| Crystal | Symmetry | Functional | E_form [eV per atom] |
|---|---|---|---|
| cubic indium oxide In₃O₄ | Fd3̄m, #227 | PBE | -1.41 |